Computed values

rhombohedral STl (space group R-3m)
functional: r2SCAN+rVV10
bulk elastic modulus: 50 GPa
measured: bulk modulus = 47.5 GPa (α-NaFeO2 type (STl II), polycrystal, 298 K, high-pressure X-ray diffraction)

tetragonal NPdTi$_2$Zr (space group P4/mmm)
functional: DFT (r2SCAN)
imaginary dielectric function ε$_2$ (interband only) at 0.5 eV: 44
imaginary dielectric function ε$_2$ (interband only) at 0.75 eV: 32
imaginary dielectric function ε$_2$ (interband only) at 1 eV: 26
imaginary dielectric function ε$_2$ (interband only) at 1.25 eV: 27
imaginary dielectric function ε$_2$ (interband only) at 1.5 eV: 26
imaginary dielectric function ε$_2$ (interband only) at 2 eV: 16

NaSrTlSn (space group F-43m), 119Sn Mössbauer spectrum
functional: DFT (r2SCAN)
δ(Sn) relative to CaSnO$_3$ or SnO$_2$: 2.17 mm/s
Sn quadrupole splitting: 0.00 mm/s

Ce2NiF10·8H2O (space group P21/c)
functional: r2SCAN+U+rVV10
mean Bader charge on cerium atoms: 2.69 e
mean Bader charge on nickel atoms: 1.43 e
mean Bader charge on oxygen atoms: -1.24 e
mean Bader charge on hydrogen atoms: 0.64 e
mean Bader charge on fluorine atoms: -0.71 e

orthorhombic CuGa$_5$Ni$_6$ (space group Cmmm)
functional: DFT (r2SCAN)
mean Bader charge on nickel atoms: -0.30 e
mean Bader charge on copper atoms: 0.02 e
mean Bader charge on gallium atoms: 0.35 e

MgIn5 (space group C2/m)
functional: DFT (r2SCAN)
imaginary dielectric function ε$_2$ (interband only) at 0.5 eV: 209
imaginary dielectric function ε$_2$ (interband only) at 0.75 eV: 108
imaginary dielectric function ε$_2$ (interband only) at 1 eV: 72
imaginary dielectric function ε$_2$ (interband only) at 1.25 eV: 54
imaginary dielectric function ε$_2$ (interband only) at 1.5 eV: 33
imaginary dielectric function ε$_2$ (interband only) at 2 eV: 13

Fr5RbF6 (space group C2/m)
functional: DFT (r2SCAN)
distance to the convex hull: 7 meV per atom
mass density: 6.47 g/cm³
formation energy per atom including spin-orbit coupling: -2.776 eV/atom

monoclinic GaRhZn (space group C2/m)
functional: DFT (r2SCAN)
D(E$_F$): 0.32 per eV per atom

rhombohedral AlGa$_2$PdSc$_4$ (space group R-3m)
functional: DFT (r2SCAN)
mean Sc Bader volume: 11.9 Å^3
mean Pd Bader volume: 26.6 Å^3
mean Ga Bader volume: 25.1 Å^3
mean Al Bader volume: 25.3 Å^3

tetragonal CdCl$_4$Cu$_2$ (space group P-42m)
functional: DFT (r2SCAN)
electron eff. mass (ab plane): 0.37 m_0
electron effective mass m$_e$* along the c direction: 0.38 m_0

orthorhombic Er$_2$NiSn$_6$ (space group Cmmm)
functional: DFT (r2SCAN)
Er 5d electron count per atom (filled states): 2.3
E$_F$-referenced center of mass of the occupied Er 5d partial DOS: -2.35 eV
Ni 3d electron count per atom (filled states): 8.9
E$_F$-referenced center of mass of the occupied Ni 3d partial DOS: -2.12 eV
Sn 5s electron count per atom (filled states): 1.4
E$_F$-referenced center of mass of the occupied Sn 5s partial DOS: -7.45 eV

rhombohedral As$_2$GdTh (space group R-3m)
functional: r2SCAN+rVV10
plasma energy: 4.16 eV
root mean square (RMS) electron velocity on the Fermi surface: 6.72 ×10⁵ m/s
ρ$_0$ × λ: 19.6 ×10⁻¹⁶ Ω m²
min. plasma freq.: 4.06 eV
maximum plasma energy ħω_p: 4.35 eV
figure of merit ρλ along the optimal transport axis: 18.3 ×10⁻¹⁶ Ω m²

monoclinic CuIn$_3$Pd$_6$ (space group P2$_1$/m)
functional: DFT (r2SCAN)
plasma energy: 5.28 eV
root mean square (RMS) electron velocity on the Fermi surface: 7.36 ×10⁵ m/s
ρ$_0$ × λ: 13.4 ×10⁻¹⁶ Ω m²
min. plasma freq.: 4.55 eV
maximum plasma energy ħω_p: 6.02 eV
figure of merit ρλ along the optimal transport axis: 10.2 ×10⁻¹⁶ Ω m²

Sr2PdPtZn (space group Imm2)
functional: DFT (r2SCAN)
imaginary dielectric function ε$_2$ (interband only) at 0.5 eV: 23
imaginary dielectric function ε$_2$ (interband only) at 0.75 eV: 26
imaginary dielectric function ε$_2$ (interband only) at 1 eV: 24
imaginary dielectric function ε$_2$ (interband only) at 1.25 eV: 17
imaginary dielectric function ε$_2$ (interband only) at 1.5 eV: 14
imaginary dielectric function ε$_2$ (interband only) at 2 eV: 9.2

hexagonal AsLaRh (space group P-6m2)
functional: DFT (r2SCAN)
ΔE$_f$: -1.3 eV/atom

tetragonal Cu$_2$PdZn (space group I-4m2)
functional: DFT (r2SCAN)
plasma energy: 7.62 eV
root mean square (RMS) electron velocity on the Fermi surface: 10.7 ×10⁵ m/s
ρ$_0$ × λ: 9.21 ×10⁻¹⁶ Ω m²
min. plasma freq.: 6.87 eV
maximum plasma energy ħω_p: 8.93 eV
figure of merit ρλ along the optimal transport axis: 6.87 ×10⁻¹⁶ Ω m²

monoclinic Th(SO$_4$)$_2$·9H$_2$O (space group P2$_1$/m)
functional: r2SCAN+rVV10
b-axis hole effective mass: 14 m_0
valence-band hole effective mass at an angle of 11° to a: 24 m_0
effective mass of holes at 11° to the ab-plane normal: 30 m_0

monoclinic Cl$_2$F$_4$Na$_2$Pt (space group C2/m)
functional: DFT (r2SCAN)
cell volume per atom: 20 Å³/atom

Pd6AuSn (space group P4/mmm)
functional: DFT (r2SCAN)
unscreened free-electron (Drude) plasma energy: 5.01 eV
plasmonic quality factor −ε$_1$/ε$_2$ at 633 nm: 0.39
solar absorptance of an opaque sample: 34 %
daylight transmission at 10 nm thickness: 27 %
spectral width of the hyperbolic regime: 0.00 eV
⟨ε$_2$^inter⟩ (800–2500 nm): 41

Li3MnZr2Se6 (space group C2/m)
functional: DFT (r2SCAN)
zz component of the Mn electric-field-gradient tensor in its principal axis system: -0.58 ×10²¹ V/m²
Mn quadrupolar asymmetry parameter η$_Q$: 0.31
magnitude of the Mn quadrupole coupling constant: 4.63 MHz
highest ν$_{NQR}$(Mn): 1.36 MHz
zz component of the Zr electric-field-gradient tensor in its principal axis system: -1.62 ×10²¹ V/m²
Zr quadrupolar asymmetry parameter η$_Q$: 0.12

Sr2Zn2Si3 (space group Cmcm)
functional: DFT (r2SCAN)
mass density: 4.38 g/cm³

orthorhombic Cl$_9$K$_3$Ti$_2$ (space group Cmc2$_1$)
functional: hybrid DFT (HSE06)
computed energy band gap: 2.5 eV

orthorhombic Ni$_3$Y$_2$ (space group Cmce)
functional: DFT (r2SCAN)
absorption cross section per unit volume of a small sphere in water from 400 to 700 nm: 16 μm²/μm³
absorption cross section per unit volume of a small sphere in water from 700 to 1350 nm: 4.4 μm²/μm³

tetragonal Au$_3$IrZn$_4$ (space group P4/mmm)
functional: DFT (r2SCAN)
optical dielectric constant (real part, 633 nm): -15
imaginary part of the dielectric function at 633 nm: 14